Computed values

With DFT-LDA, we obtain for HfZrTi2O8 (space group P2) (remark: doubtful) a hole mass (harmonic mean over directions) of 1.633 m_e.